Simulation summary

Q: What does r²SCAN+rVV10 give for the (001) surface plane of orthorhombic TlO(OH) (#31) (remark: may be polar)?
A: The surface energy σ is 0.90 J m-2.

Q: What does r2SCAN meta-GGA give for the (110) surface plane of orthorhombic BaIn₄O₇ (#63)?
A: The surface energy σ is 0.97 J m-2.

Task: estimate the r2SCAN meta-GGA result for the (01-14) surface plane of trigonal TiNbIr₂B₅ (#164).
Answer: surface energy σ 2.43 J m-2

Task: estimate the r²SCAN+rVV10 result for the (11-20) surface plane of hexagonal silicon diiodide (#176).
Answer: surface energy σ 0.06 J m-2

Q: What does r2SCAN meta-GGA give for the (10-12) surface plane of hexagonal TaNbN₂ (#174)?
A: The surface energy σ is 2.53 J m-2.

Task: estimate the r2SCAN meta-GGA result for the (111) surface plane of orthorhombic ZrCo₂Si₂ (#57).
Answer: surface energy σ 2.01 J m-2

Task: estimate the r²SCAN+rVV10 result for the (0001) surface plane of rhombohedral Y₅Te₆ (#166).
Answer: surface energy σ 0.14 J m-2

Task: estimate the r2SCAN meta-GGA result for the (221) surface plane of cubic NiRh₃ (#221).
Answer: surface energy σ 2.32 J m-2